crystal	system	method	remark	bond dissociation energy at 0 K [eV]
gas-phase dissociation ScCl3(NHMe2) → ScCl3 + HNMe2	-	ωB97M-V//ωB97X-D3(BJ)	not checked against measurements	1.80
gas-phase dissociation AlCl2(dmae) → AlCl2 + dmae	dmae: 2-dimethylaminoethoxo	r2SCAN-D4//ωB97X-D3(BJ)	not checked against measurements	5.66
gas-phase dissociation InMe2(acac) → InMe2 + acac	acac: acetylacetonato	B2GP-PLYP-D3(BJ)//ωB97X-D3(BJ)	not checked against measurements	4.24
reaction IrCl3(NH2)(g) → IrCl2(NH2)(g) + Cl(g)	-	r2SCAN-D4//ωB97X-D3(BJ)	not checked against measurements	2.72
gas-phase dissociation SiMe(OEt)3 → Si(OEt)3 + CH3	-	ωB97M-V//ωB97X-D3(BJ)	not checked against measurements	4.24
gas-phase dissociation HfCl2(OiPr) → HfCl2 + OiPr	-	ωB97M-V//ωB97X-D3(BJ)	not checked against measurements	5.19
the gas-phase dissociation 1,3-C4F6 → CF2CFCCF2 + F	parent molecule: hexafluoro-1,3-butadiene	CCSD(T)//ωB97X-D3(BJ)	not checked against measurements	4.67
gas-phase dissociation HfMe(NMe2)2 → HfMe(NMe2) + NMe2	-	B2GP-PLYP-D3(BJ)//ωB97X-D3(BJ)	not checked against measurements; the spin-orbit correction may lower a closed shell slightly too much	3.91